DFT results

LaLiS$_{2}$ (P2/m, no. 10), NM calculation by r2SCAN+rVV10 => ΔE$_{f}$ -2.1 eV per atom
CaPdH (Cmcm) by DFT (r2SCAN) => ΔE$_{f}$ -0.6 eV per atom
Tb2Mg3Si3O12 (Iba2) by DFT (r2SCAN) => ΔE$_{f}$ -3.3 eV per atom
ZnBe$_{4}$Pd (R3m, no. 160) by DFT (r2SCAN) => ΔE$_{f}$ -0.2 eV per atom
BeZrAs (P4/nmm, no. 129) by DFT (r2SCAN) => ΔE$_{f}$ -0.5 eV per atom
Cd$_{3}$AsCl$_{3}$ (P$\bar{3}$m1, no. 164) by r2SCAN+rVV10 => ΔE$_{f}$ -1.0 eV per atom
PtZn$_{2}$Te$_{2}$I$_{4}$ (P$\bar{3}$m1, no. 164) by vdW-DF3-opt2 => ΔE$_{f}$ -0.4 eV per atom
GaNi$_{3}$Y$_{3}$ (Cmcm, no. 63) by r2SCAN+rVV10 => ΔE$_{f}$ -0.5 eV per atom
LaThO$_{6}$I (Pc, no. 7) by r2SCAN+D4 => ΔE$_{f}$ -2.7 eV per atom
Mo$_{2}$BTeSe$_{4}$ (P3m1, no. 156) by r2SCAN+D4 => ΔE$_{f}$ -0.5 eV per atom
RhRu$_{3}$Ta$_{2}$B$_{4}$ (P1, no. 1) by DFT (r2SCAN) => ΔE$_{f}$ -0.6 eV per atom
Sr2OsH6 (Fm-3m) by DFT (r2SCAN) => ΔE$_{f}$ -0.7 eV per atom
PtIr$_{3}$B (P3m1, no. 156) by DFT (r2SCAN) => ΔE$_{f}$ 0.0 eV per atom
ZnHf$_{3}$C$_{2}$ (P$\bar{3}$m1, no. 164) by DFT (PBE) => ΔE$_{f}$ -0.7 eV per atom
CdSr (Pm$\bar{3}$m, no. 221) by DFT (r2SCAN) => ΔE$_{f}$ -0.3 eV per atom
B6RhRu2Tc (#187) by DFT (r2SCAN) => ΔE$_{f}$ -0.4 eV per atom